Calculated properties

ordered Cd0.5Zn0.5Te (space group R3m) (ε_biax = -1% in the (0001) plane) was studied in DFT-LDA, where its calculated energy gap equals 0.78 eV.